| compound | space group | system | functional | remark | result |
|---|---|---|---|---|---|
| MgCdSn2Se4 | Cmmm | +0.8% uniaxial strain along [001] | SevenNet-l3i5 (machine-learned potential) | - | strain-induced change in total energy 0.263 meV atom⁻¹; uniaxial normal stress (compression negative) 0.422 GPa |
| tetragonal Ba$_2$TiSnO$_6$ (barium titanium tin oxide) | P4/mmm, #123 | (001) biaxial strain, ε = -1% | r²SCAN | - | strain-induced change in total energy 3.192 meV atom⁻¹; direction-averaged in-plane stress σ$_{ip}$ (positive for tension) -3.519 GPa |
| rhombohedral GeSb$_2$S$_4$ | R3m, #160 | (0001) biaxial strain, ε = -2.4% | DFT-LDA | - | strain-induced change in total energy 9.077 meV atom⁻¹; direction-averaged in-plane stress σ$_{ip}$ (positive for tension) -2.695 GPa |
| WO3 | Pm-3m | +3% biaxial strain in the (001) plane | PET-OMat-S (machine-learned potential) | - | strain-induced change in total energy 45.73 meV atom⁻¹; direction-averaged in-plane stress σ$_{ip}$ (positive for tension) 15.62 GPa |
| beta-NaFeO2-type zinc germanium dinitride | - | (010) biaxial strain, ε = -2.4% | SevenNet-0 (machine-learned potential) | - | strain-induced change in total energy 12.41 meV atom⁻¹; direction-averaged in-plane stress σ$_{ip}$ (positive for tension) -7.073 GPa |
| β-gallium sesquioxide | C2/m, #12 | (001) biaxial strain, ε = +1% | GGA-PBE | - | strain-induced change in total energy 1.957 meV atom⁻¹; direction-averaged in-plane stress σ$_{ip}$ (positive for tension) 3.118 GPa |
| rutile tin(IV) oxide | P4$_2$/mnm, #136 | (001) biaxial strain, ε = -1% | rigid-ion Morse (force field) | - | strain-induced change in total energy 3.084 meV atom⁻¹; direction-averaged in-plane stress σ$_{ip}$ (positive for tension) -4.201 GPa |
| orthorhombic disilicon dinitride oxide | Cmc2$_1$, #36 | +3% uniaxial strain parallel to [010] | GGA-PBE | - | strain-induced change in total energy 7.381 meV atom⁻¹; uniaxial normal stress (compression negative) 6.731 GPa |
| hexagonal MoSeTe | P$\bar{6}$m2, #187 | (0001) biaxial strain, ε = +3.6% | rev-vdW-DF2 | - | strain-induced change in total energy 30.40 meV atom⁻¹; direction-averaged in-plane stress σ$_{ip}$ (positive for tension) 5.705 GPa |
| tetragonal Ti$_4$Nb$_3$Al$_9$ intermetallic | P4/mmm, #123 | (001) biaxial strain, ε = -3% | PET-OMAD-S (machine-learned potential) | - | strain-induced change in total energy 16.09 meV atom⁻¹; direction-averaged in-plane stress σ$_{ip}$ (positive for tension) -5.582 GPa |
| rhombohedral potassium hexafluoroarsenate(V) | R$\bar{3}$, #148 | -1.5% uniaxial strain parallel to [11$\bar{2}$0] | PET-MAD-S 1.6 (machine-learned potential) | - | strain-induced change in total energy 0.316 meV atom⁻¹; uniaxial normal stress (compression negative) -0.529 GPa |
| germanium(II) selenide | - | free-standing 2D crystal, +2.25% in-plane biaxial strain | DFT-LDA | - | strain-induced change in total energy 5.273 meV atom⁻¹; mean in-plane 2D stress (positive = tensile) 0.893 N/m |
| Ta3WMo3 | R3m | -0.75% biaxial strain in the (0001) plane | EAM (force field) | - | strain-induced change in total energy 2.346 meV atom⁻¹; direction-averaged in-plane stress σ$_{ip}$ (positive for tension) -3.035 GPa |
| rhombohedral ordered Ge$_{0.4}$Si$_{0.6}$ | R$\bar{3}$m, #166 | (11$\bar{2}$0) biaxial strain, ε = +3% | DFT-LDA | - | strain-induced change in total energy 22.02 meV atom⁻¹; direction-averaged in-plane stress σ$_{ip}$ (positive for tension) 5.511 GPa |
| orthorhombic Ba$_3$Ti$_2$SnO$_9$ (barium titanium tin oxide) | Amm2, #38 | uniaxial strain ∥ [001]: +2.4%, transverse dimensions constant | rigid-ion Morse (force field) | doubtful | strain-induced change in total energy 6.696 meV atom⁻¹; uniaxial normal stress (compression negative) 6.612 GPa |
| high quartz (silicon(IV) oxide) | - | (0001) biaxial strain, ε = -1.2% | SevenNet-0 (machine-learned potential) | - | strain-induced change in total energy 1.756 meV atom⁻¹; direction-averaged in-plane stress σ$_{ip}$ (positive for tension) -1.674 GPa |